| Formula | Symmetry | Case | Theory | Remark | Result |
|---|---|---|---|---|---|
| the reaction (CH3)2NNH2* → N(CH3)2* + NH2* on Mo(110) precovered with 2.3 (Cp) per nm² | - | 1.75 nm² cell | rev-vdW-DF2 | this method missed its lab check on clean surfaces' barriers; any barrier to entering the layer is left out | transition-state level on the energy profile, with the gas-phase reactant as zero -0.93 eV |
| an adatom of Te on free-standing monolayer 2H-WSe2 | - | - | HSE06 | such sites, shapes and spins missed their lab check | height of the Te atom above the outermost atomic plane (q = 0) 2.41 Å; Te Bader charge, charge state 0 -0.11 e; total spin magnetization for charge state -1 1 μB; shortest Te–Se bond length, charge state -1 2.90 Å; height of the Te atom above the outermost atomic plane (q = -1) 2.71 Å; Te Bader charge, charge state -1 -0.50 e |
| the reaction NH2* + O* → NH* + OH* on Al/Cu-terminated θ-CuAl2(101) | - | - | rev-vdW-DF2 | this method missed its lab check | activation energy Ea (reference: reactants adsorbed separately) 1.34 eV |
| bare Ir(111) | - | band of the rock of CH3 bonded to Ir (mixed with the rock of CH3 bonded to Ga; 2 modes per cell) at the reacting site after the step GaMe3 → GaMe2* + Me*, 1.0 nm² cell | r2SCAN+rVV10 | such values missed their lab check in r2SCAN+rVV10; the product may have lower forms | lowest harmonic frequency in the band 760 cm^-1; highest harmonic normal-mode frequency within the band 765 cm^-1 |
| the reaction Ni(cyclo[CCHCHCHCH])* → Ni* + cyclo[CCHCHCHCH]* on Al-terminated Ni2Al3(10-11) | - | - | RPBE//rev-vdW-DF2 | the saddle is mainly another motion than the bond's breaking | transition-state energy relative to the adsorbed reactant 1.59 eV |
| amorphous Ga-Zn-O with Ga:Zn = 1:2 | - | Zn atom (bonded to 4 O; 3.84 Å from the defect) at interstitial H (charge -1; as a hydroxyl; nearest metals Zn at 2.2 Å, Zn at 2.4 Å, Zn at 2.5 Å, Zn at 2.6 Å and Zn at 2.7 Å) | LAK on r2SCAN geometries | such values missed their lab check; a learned potential made the glass; metals trap two of the electrons, and in HSE06 such forms are almost never as stable as charge +1; includes a lasting rearrangement of the glass | nuclear quadrupole coupling constant C_Q of ⁶⁷Zn 28.2 MHz |
| Ta2C | P-3m1 | indium diffusion by exchange with a vacancy, substitutional on the Ta site, paired with a Ta vacancy, chemical potentials limited by the elemental phases or spontaneous vacancy formation, competing compounds neglected | r2SCAN | this method missed its lab check; diffusion in real samples may be far faster | Q with thermal equilibrium vacancies (Ta-rich limit) 8.51 eV; Q with thermal equilibrium vacancies (C-rich limit) 7.41 eV |
| zinc-blende GaP | F-43m | phosphorus self-interstitial (P_{i}), M_tot = 0 μ_B at q = +1, M_tot = 1 μ_B at q = 0, metastable state at q = 0 | r2SCAN | - | configuration-coordinate difference ΔQ between the q = +1 and q = 0 equilibrium geometries 5.07 amu^½ Å; largest single-atom relaxation between charge states +1 and 0 0.55 Å |
| OH-terminated m-HfO2(-111) (terminal OH: 2.3 nm⁻², bridging OH: 2.3 nm⁻²) | - | C atom (bonded to 3 H and Si; one of 3 alike) of intact adsorbed SiMe3(NMe2), at a coverage of 0.76/nm² | PBEsol ΔSCF on r2SCAN+rVV10 geometries | not checked against measurements | C 1s core-electron binding energy (CEBE) relative to that of C with 3 H and one Si as bonded neighbours in the free Me3SiNMe2 molecule -0.18 eV |
| bare Al(111) | - | surface Al atom (bonded to 9 Al, and to O of the adsorbate; 0.3 Å above the adsorbate-free surface's top heavy atom) beside intact adsorbed iPrOH, coverage 0.91 per nm² | r2SCAN on r2SCAN+rVV10 geometries | - | Bader atomic charge q(Al) in the electronic ground state 0.56 e; QTAIM charge of Al in the presence of the core hole, including the hole's charge -0.69 e |
| 4H-SiC | - | complex formed by a carbon self-interstitial and a vanadium-on-silicon substitution, 4H polytype, charge 0, spin 1/2, on the quasi-cubic site of Si, about Cs symmetry, nucleus: C with 3 Si at 1.85 to 1.86 Å and 1 V at 1.97 Å, 1.97 Å from the atom with the most spin, mean of 2 alike | r2SCAN on HSE06 geometries | - | atomic spin population (Voronoi partitioning) 0.004 electrons |
| Be diffusion along the Σ11 symmetric tilt grain boundary of fcc Rh with boundary plane (113) and tilt axis [1-10] | - | - | r2SCAN | this method missed its lab check | diffusion activation energy along [1-10], including any defect formation 2.43 eV; diffusion activation energy along [33-2], including any defect formation 2.79 eV; activation energy in the easiest direction minus the bulk value -0.58 eV; difference between grain-boundary and bulk activation energies plus segregation energy (lowest-barrier direction) -0.79 eV |
| gaseous Ni(NH2)2Cl2 | - | - | PBE0-D3(BJ)//ωB97X-V | spin-contaminated; a species has a lower, rearranged form | relative energy of the triplet state (singlet taken as zero) 4.5 kJ/mol; energy of the quintet relative to the singlet 28.7 kJ/mol |
| Ga_Si near the Si3N4/GaN polar-face interfaces | - | 1.7 Å into amorphous Si3N4 from interface 1 (Ga face, (0001), of GaN), site bonded to 4 N | HSE06 | one site in one model; involves a charge at which the stack's own anions bond to each other; this method missed its lab check | U_eff = E(q+1) + E(q−1) − 2E(q) at q = 0 0.43 eV |
| RuAl | Pm3̄m, no. 221 | defect pair of interstitial oxygen and off-center fluorine substituting for ruthenium, isostructural with CsCl, 108 atomic sites per supercell | RPBE on rescaled r2SCAN geometries | not checked against measurements; may include binding to the vacancy beside F; only an order of magnitude, with no vibrational entropy | log10 of the equilibrium association constant K = [XY]/([X][Y]) in dilute solution at 100 °C (pair and free-solute concentrations per host atom) 16.8; log10 of the equilibrium association constant K = [XY]/([X][Y]) in dilute solution at 400 °C (pair and free-solute concentrations per host atom) 9.6 |
| 6-atom tin cluster adsorbed on the α-cristobalite SiO2(101) surface bearing 2.4 trimethylsiloxy and 2.4 OH groups per nm² | - | lowest-lying isomer found, unreacted with the support | rev-vdW-DF2 | the same calculation in r2SCAN+rVV10 missed its lab check; may include a change of the surface itself; includes a change of depth between the clusters | fragmentation energy, N → 4 + 2 atoms, both fragments adsorbed 3.58 eV |